| compound | space group | case | functional | result |
|---|---|---|---|---|
| lanthanum hafnium oxide (La4Hf3O12) | P-1, #2 | (02-1)-oriented surface | HSE06, as a correction to r2SCAN | HSE06 ionization potential of the most stable surface 6.64 eV; depth of the HSE06 conduction band minimum below the vacuum level 0.99 eV |
| holmium palladium antimonide (HoPdSb) | F-43m, #216 | - | r²SCAN | B0 99 GPa |